Calculated properties

RhPtCu2Zn4 [I4/mmm]
functional: r2SCAN
formation enthalpy: -0.33 eV per atom

HgRhF6 [R-3, no. 148]
functional: r2SCAN
formation enthalpy: -1.68 eV per atom

Ra2BiTaO6 [I4/mmm]
functional: HSE06
formation enthalpy: -2.50 eV per atom

Cs2Rb5Tl2Br9 [Amm2]
functional: r²SCAN+rVV10
formation enthalpy: -1.69 eV per atom